DFT results

| formula | symmetry | theory | quadrupole coupling size (Ga) [MHz] | highest NQR line (Ga) [MHz] |
|---|---|---|---|---|
| RbGa(HPO3)2 | P63mc | r²SCAN | 6.04 | 3.02 |